Simulation summary

crystal; symmetry; functional; magnetisation [T]; spin polarisation at Fermi level [%]
Co1 Ni1 S4; No. 14; r2SCAN; 0.13; 100